Simulation summary

Task: estimate the r2SCAN + Boltzmann transport with electron-phonon scattering result for AgCdSb (space group F-43m) (remark: this method missed its lab check; without dispersion, so weakly bound layers or chains may lie too far apart).
Answer: intrinsic (phonon-limited) resistivity ρ at 295 K 42.1 micro-ohm cm and electron mean free path λ at 295 K, from the ρλ product and the phonon-limited resistivity 4.35 nm

Task: estimate the PBEsol + Boltzmann transport with electron-phonon scattering result for Heusler Ni2HfAl (space group Fm-3m) (remark: the same calculation in r2SCAN missed its lab check).
Answer: intrinsic (phonon-limited) resistivity ρ at 295 K 35.6 micro-ohm cm and electron mean free path λ at 295 K, from the ρλ product and the phonon-limited resistivity 2.61 nm

Q: What does r2SCAN with spin–orbit coupling + Boltzmann transport give for NbPd2 (space group Immm) (remark: the same calculation in r2SCAN missed its lab check)?
A: The ρa(295 K), phonon-limited is 10.1 micro-ohm cm, the ρb(295 K), phonon-limited is 10.7 micro-ohm cm, the c-axis phonon-limited resistivity at 295 K is 21.2 micro-ohm cm and the directionally averaged electron-phonon resistivity at 295 K is 12.5 micro-ohm cm.

Task: estimate the RPBE + Boltzmann transport with electron-phonon scattering result for PtAg3 (space group Pm-3m) (remark: the same calculation in r2SCAN missed its lab check).
Answer: intrinsic (phonon-limited) resistivity ρ at 295 K 3.15 micro-ohm cm and electron mean free path λ at 295 K, from the ρλ product and the phonon-limited resistivity 35.5 nm

Task: estimate the PBEsol + Boltzmann transport with electron-phonon scattering result for Ni2ZnGe (space group Fm-3m) (remark: the same calculation in r2SCAN missed its lab check).
Answer: intrinsic (phonon-limited) resistivity ρ at 295 K 16.5 micro-ohm cm and electron mean free path λ at 295 K, from the ρλ product and the phonon-limited resistivity 4.33 nm

Task: estimate the r2SCAN + Boltzmann transport with electron-phonon scattering result for hcp Cd (space group P63/mmc) (remark: the phonons aren't converged).
Answer: ρa(295 K), phonon-limited 11.6 micro-ohm cm, c-axis phonon-limited resistivity at 295 K 19.8 micro-ohm cm, resistivity due to phonon scattering at T = 295 K (1/σ_avg, with σ averaged over directions) 13.5 micro-ohm cm and electron mean free path λ at 295 K, from the ρλ product and the phonon-limited resistivity 9.18 nm

Task: estimate the PBEsol + Boltzmann transport result for Ni3Sn (space group P63/mmc) (remark: the same calculation in r2SCAN missed its lab check).
Answer: ρa(295 K), phonon-limited 16.0 micro-ohm cm, c-axis phonon-limited resistivity at 295 K 6.35 micro-ohm cm and directionally averaged electron-phonon resistivity at 295 K 10.6 micro-ohm cm

Task: estimate the r2SCAN + Boltzmann transport with electron-phonon scattering result for Heusler ScNi2Sn (remark: this method missed its lab check).
Answer: intrinsic (phonon-limited) resistivity ρ at 295 K 43.8 micro-ohm cm and electron mean free path λ at 295 K, from the ρλ product and the phonon-limited resistivity 2.96 nm